compound & system & theory & remark & a$_{iso}$(²⁷Al) [MHz] & ²⁷Al dipolar hyperfine coupling b (A$_{∥}$ = a$_{iso}$ + 2b) [MHz] \\
\hline
wurtzite aluminum nitride & nearest-neighbor Mg$_{Al}$–v$_{N}$ pair, charge -1, spin 1/2, about Cs symmetry, nucleus: Al with 3 N at 1.90 to 1.94 Å, 3.12 Å from the atom with the most spin, mean of 2 alike & HSE06 hybrid DFT & the isotropic part lacks core polarization & 89.5 & 11.7 \\
sapphire (aluminum oxide) & Co$_{Al}$ defect, charge -2, spin 1, about C3 symmetry, nucleus: Al with 6 O at 1.77 to 2.02 Å, 3.18 Å from the atom with the most spin, mean of 3 alike & HSE06 hybrid DFT & the isotropic part lacks core polarization & -0.66 & 0.62 \\